Simulation summary

Calculations on a (1 0 0) slab of Ir4 Ru5 (space group I4/mmm) (12.1 Å thick film) with r²SCAN yield an average DOS within approximately ±0.2 eV of the Fermi level of 1.097 states/eV per atom.

Calculations on a (1 0 0) slab of Mn1 Ti1 V2 (space group Immm) (4.4 Å thick film) with PBEsol (remark: doubtful) yield a surface formation energy of 2.82 J/m².

Calculations on a (1 0 0) slab of Bi2 Ca2 S1 Sr2 (space group I4/mmm) (5.2 Å thick film) with BEEF-vdW yield an IP of 3.66 eV.

Calculations on a neutral silicon vacancy defect (next to 3 Ge and 1 Si) in ordered Si0.5Ge0.25Sn0.25 (space group P-3m1) (32 atoms per supercell, pure elements as reference) with LDA (remark: doubtful: it includes the strain energy of another functional's geometry) yield an E_f of 2.60 eV.

Calculations on substitutional scandium on the lutetium site in H6 Lu1 Na1 Ru1 (space group F-43m) (1 of 4 replaced) with r2SCAN0 yield a theoretical largest gap near E_F of 5.000 eV and a theoretical occupied-unoccupied gap of 5.000 eV.

Calculations on a neutral nitrogen-on-sulfur antisite defect in C2 N2 Pb1 S2 (space group C2/c) (28 atoms per supercell, pure elements as reference) with LDA (remark: doubtful: it includes the strain energy of another functional's geometry) yield an E_f of 1.79 eV.

Calculations on a neutral yttrium vacancy defect (site 2 of 3) in As6 La1 Y5 (space group C2/m) (cell size N_atoms = 36) with PBEsol yield an average DOS within approximately ±0.4 eV of the Fermi level of 0.312 states/eV per atom.

Calculations on a (0 1 0) slab of As2 B1 In2 P1 (space group Imm2) (7.8 Å thick film) with r²SCAN yield an average nearest-neighbor distance of 2.337 Å, a slab thickness between the outermost nuclei of 6.517 Å and a minimum distance between any two atoms of 2.039 Å.